First-principles data

wurtzite AlN (P63mc), Ge on Al's site next to Zr on Al's site, charge +1, spin 1/2, about Cs symmetry, nucleus: Al with 4 N at 1.87 to 1.92 Å, 2.94 Å from the atom with the most spin, mean of 2 alike by DD-PBE0 on HSE06 geometries (remark: this charge is never the stable one; the isotropic part lacks core polarization) -> isotropic ²⁷Al hyperfine coupling a 7.48 MHz, axial ²⁷Al hyperfine coupling b (A∥ = a + 2b) -0.49 MHz
alpha-Al2O3 (R-3c), C on O's site next to La on Al's site, charge -1, spin 1/2, about C1 symmetry, nucleus: Al with 5 O at 1.88 to 2.06 Å and 1 C at 1.89 Å, 1.89 Å from the atom with the most spin by r²SCAN on HSE06 geometries (remark: the isotropic part lacks core polarization) -> isotropic ²⁷Al hyperfine coupling a -41.2 MHz, axial ²⁷Al hyperfine coupling b (A∥ = a + 2b) 1.86 MHz